the CeNi2Si2 (100) surface (I4/mmm) (8.0 Å film) was studied in PBEsol, where its net moment equals 0.09 μB per atom.
Within r²SCAN+rVV10, CoAu8 (I4/mmm) (remark: not the ground state; doubtful: the run may have ended in a false, metastable or unconverged electronic or spin state) is found to have a net moment of 0.23 μB per atom.
The (0001) surface of MnFe3 (P63/mmc) (9.7 Å film) was studied in r2SCAN, where its net moment equals 3.11 μB per atom.
A sheet of NiTa2F12 (P-1) (1 layer) was studied in r²SCAN+rVV10, where its net moment equals 0.13 μB per atom.
Within PBEsol, the Fe4CoPt3 (100) surface (I4/mmm) (5.6 Å film) is found to have a net moment of 1.85 μB per atom.
The (110) surface of MnFe3CoNi (P4mm) (3.5 Å film) was studied in HSEsol, where its net moment equals 2.69 μB per atom.
Within r2SCAN, the Nb5Cr4Fe (101) surface (P4/mmm) (6.0 Å film) is found to have a net moment of 0.89 μB per atom.
Within PBEsol, a (0001) surface slab of cobalt (about 15 Å thick, with Fe for the outermost Co) is found to have a net moment of 1.77 μB per atom.
Within PBEsol+SOC, the rock-salt plutonium monotelluride (110) surface (10.9 Å film) is found to have a net moment of 2.69 μB per atom.
A (100) surface slab of Sr2NiO3Cl (about 8 Å thick) was studied in optPBE-vdW, where its net moment equals 0.14 μB per atom.
Within HSE06, La6Mn2InGaS14 (P3) (remark: not the ground state) is found to have a net moment of 0.42 μB per atom.
The (10-10) surface of RuCoNi2 (R-3m) (4.4 Å film) was studied in HSE06, where its net moment equals 1.41 μB per atom.